First-principles data

| Crystal | Case | Functional | Remark | Result |
|---|---|---|---|---|
| splitting of Si(OH)₃–CH₃ (a cluster mimicking low-k organosilica) at the Si–C bond by HF₂⁻ under aqueous conditions | 3 additional explicit H₂O, etchant at 1 mol L⁻¹, alternative pathway (associative) rather than the lowest found | ωB97M-V/C-PCM//B3LYP-D4 | this method missed its lab check | Gibbs energy barrier at 25 °C (largest rise from the reactants or any minimum reached first) 160.9 kJ/mol |
| aqueous Si(CH₂SiH₃)₂(OH)-CH₂SiH₃ + HF reaction (Si-C cleavage, SiC or SiCO cluster model) | 3 additional explicit H₂O, etchant at 1 mol L⁻¹, alternative pathway (associative) rather than the lowest found | LC-ωPBE-D3(BJ)/SMD//B3LYP-D4 | this method missed its lab check | Gibbs energy barrier at 25 °C (largest rise from the reactants or any minimum reached first) 175.7 kJ/mol |
| Si(OH)₂F–OSi(OH)₃ + H2O (aqueous Si–O cleavage, SiO₂ cluster model) | neat H₂O, 3 added explicit H₂O, associative route other than the lowest-lying one located | LC-ωPBE-D3(BJ)/SMD//B3LYP-D4 | this method missed its lab check | Gibbs energy barrier at 25 °C (largest rise from the reactants or any minimum reached first) 54.5 kJ/mol |
| aqueous cleavage of the Ge-Si bond of GeH-Si at a corner of a ten-atom cage cut from silicon and capped with H, as on a (111) face, with Si elsewhere (a cluster model of SiGe) by F⁻ | explicit solvation by 3 further H2O, 1 mol dm⁻³ etchant, direct mechanism involving no adduct, as an alternative to the lowest route found | ωB97M-V/C-PCM//B3LYP-D4 | this method missed its lab check; rough, as a constrained structure stands in for a saddle; ωB97M-V's barriers for Ge and SiGe are far above those from measured etch rates | Gibbs energy barrier at 25 °C (largest rise from the reactants or any minimum reached first) 166.8 kJ/mol |
| aqueous cleavage of the Si-O bond of Si(OH)3-OAl(OH)3⁻ (a cluster model of a silicate of Al) by F⁻ | with 3 extra explicit water molecules and 1 M etchant, via an associative route | ωB97M-V/SMD//B3LYP-D4 | this method missed its lab check; continuum solvation is poor at so high a charge; the metal has fewer neighbors than in many solids, so may react far more easily than its film; the metal may hold too few waters; forms with a further bridge, which can be much lower, were left out | Gibbs energy barrier at 25 °C (largest rise from the reactants or any minimum reached first) 99.9 kJ/mol; log10 of the Eyring rate per bond in s⁻¹ (25 °C, 1 mol/L of etchant) -4.7 |
| Si–Si bond breaking by HF attack on Si(OH)₃-SiH₃ in water (cluster model for Si) | no further explicit waters, etchant at 1 mol/L, direct path with no adduct | ωB97M-V/SMD//B3LYP-D4 | this method missed its lab check | Gibbs energy barrier at 25 °C (largest rise from the reactants or any minimum reached first) 163.3 kJ/mol; log10 of the Eyring rate per bond in s⁻¹ (25 °C, 1 mol/L of etchant) -15.8; log10 of the second-order Eyring rate constant per bond in L mol⁻¹ s⁻¹ (25 °C, dilute limit) -15.8 |
| aqueous cleavage of the Ge-Ge bond of Ge(GeH3)(OH)2-GeH3 (a cluster model of germanium) by two HF | associative reaction path, 1 M etchant as a preformed complex, 3 added explicit waters | ωB97M-V/C-PCM//B3LYP-D4 | this method missed its lab check; a lower path may exist; ωB97M-V's barriers for Ge and SiGe are far above those from measured etch rates | Gibbs energy barrier at 25 °C (largest rise from the reactants or any minimum reached first) 152.5 kJ/mol; log10 of the Eyring rate per bond in s⁻¹ (25 °C, 1 mol/L of preassociated etchant) -13.9 |
| the aqueous cleavage of the B-N bond of B(NH2)(OH)-NHB(NH2)2 (a cluster model of boron nitride) by OH⁻ | 3 further explicit waters, etchant at 1 mol/L, associative path | LC-ωPBE-D3(BJ)/SMD//B3LYP-D4 | this method missed its lab check | Gibbs energy barrier at 25 °C (largest rise from the reactants or any minimum reached first) 90.2 kJ/mol; log10 of the Eyring rate per bond in s⁻¹ (25 °C, 1 mol/L of etchant) -3.0 |
| HF-induced Ge–H bond breaking in the SiGe model cluster Ge(GeH₃)₂(SiH₃)–H in water | microsolvated by 3 additional H2O, c(etchant) = 1 mol/L, direct path without an adduct | r2SCAN-D4/SMD//B3LYP-D4 | this method missed its lab check; ωB97M-V's barriers for Ge and SiGe are far above those from measured etch rates | Gibbs energy barrier at 25 °C (largest rise from the reactants or any minimum reached first) 133.2 kJ/mol; log10 of the Eyring rate per bond in s⁻¹ (25 °C, 1 mol/L of etchant) -10.5 |
| rupture of the Si–N linkage of Si(NH₂)₂F–NHSiH₃ (a molecular model of silicon nitride) on reaction with the F⁻ ion in water | 1 further explicit water, etchant at 1 mol/L, associative path | ωB97M-V/C-PCM//B3LYP-D4 | this method missed its lab check; with so few waters the separated reactants lie too high, so the etchant seems too reactive; ωB97M-V's Si-N barriers are far below those from measured etch rates | Gibbs energy barrier at 25 °C (largest rise from the reactants or any minimum reached first) 98.8 kJ/mol; log10 of the Eyring rate per bond in s⁻¹ (25 °C, 1 mol/L of etchant) -4.5 |
| aqueous cleavage of the Si-O bond of Si(OH)2F-OSiH3 (a cluster model of SiO2) by water (helped by acetic acid) | with 3 extra explicit water molecules and 1 M etchant, via an associative route | LC-ωPBE-D3(BJ)/SMD//B3LYP-D4 | this method missed its lab check | Gibbs energy barrier at 25 °C (largest rise from the reactants or any minimum reached first) 56.5 kJ/mol; log10 of the Eyring rate per bond in s⁻¹ (25 °C, 1 mol/L of etchant) 2.9 |
| the aqueous cleavage of the Ga-As bond of Ga(OH)2(H2O)-AsH2 (a cluster model of GaAs) by OH⁻ | 2 further explicit waters, etchant at 1 mol/L, hydrolysis | LC-ωPBE-D3(BJ)/SMD//B3LYP-D4 | this method missed its lab check; the metal has fewer neighbors than in many solids, so may react far more easily than its film; the metal may hold too few waters; ωB97M-V's barriers on metals are below measured ones | Gibbs energy barrier at 25 °C (largest rise from the reactants or any minimum reached first) 92.2 kJ/mol; log10 of the Eyring rate per bond in s⁻¹ (25 °C, 1 mol/L of etchant) -3.4 |
| breaking of the Ga-P bond in a cluster model of GaP, Ga(OH)₂(H₂O)-PH₂, on reaction with OH⁻ in the aqueous phase | 1 further explicit water, etchant at 1 mol/L, hydrolysis | r2SCAN-D4/SMD//B3LYP-D4 | this method missed its lab check; the metal has fewer neighbors than in many solids, so may react far more easily than its film; the metal may hold too few waters; with so few waters the separated reactants lie too high, so the etchant seems too reactive; ωB97M-V's barriers on metals are below measured ones | Gibbs energy barrier at 25 °C (largest rise from the reactants or any minimum reached first) 98.6 kJ/mol; log10 of the Eyring rate per bond in s⁻¹ (25 °C, 1 mol/L of etchant) -4.5 |
| aqueous cleavage of the Ge-Ge bond of GeH2(GeH3)-GeH3 (a cluster model of germanium) by HF with HCl | 3 further explicit waters, etchant at 1 mol/L, its parts already together, an alternative to the lowest path found, dissociative path | PBE0-D3(BJ)/SMD//B3LYP-D4 | this method missed its lab check; rough, as a constrained structure stands in for a saddle; ωB97M-V's barriers for Ge and SiGe are far above those from measured etch rates | Gibbs energy barrier at 25 °C (largest rise from the reactants or any minimum reached first) 170.2 kJ/mol |
| Ta-O bond breaking by F⁻(aq) in Ta₂O₅ modeled as a TaO(OH)₂-OTaO(OH)₂ cluster | +3 explicit H₂O, c(etchant) = 1 mol/L, metal first coordinates the entering group, alternative to the most favorable path found | ωB97M-V/SMD//B3LYP-D4 | this method missed its lab check; the metal has fewer neighbors than in many solids, so may react far more easily than its film; the metal may hold too few waters; ωB97M-V's barriers on metals are below measured ones; forms with a further bridge, which can be much lower, were left out | Gibbs energy barrier at 25 °C (largest rise from the reactants or any minimum reached first) 58.7 kJ/mol |
| aqueous cleavage of the Si-N bond of Si(SiH3)(NH2)2-NHSiH3 (a cluster model of silicon-rich nitride) by H3PO4 | with 3 extra explicit water molecules and 1 M etchant, via an associative route | LC-ωPBE-D3(BJ)/SMD//B3LYP-D4 | this method missed its lab check; probably overstates the barrier, as another protonated group would leave first; ωB97M-V's Si-N barriers are far below those from measured etch rates | Gibbs energy barrier at 25 °C (largest rise from the reactants or any minimum reached first) 61.4 kJ/mol; log10 of the Eyring rate per bond in s⁻¹ (25 °C, 1 mol/L of etchant) 2.0 |